Compound; Space group; Theory; Remark; Energy of mixing ΔE_mix (reference states: NbSn2PtTe8 and NbSn2PtSe8, both in space group P2/m) [meV/atom]
monoclinic NbSn2PtTe7Se; Pm; SCAN; doubtful: it includes the strain energy of another functional's geometry; 6.518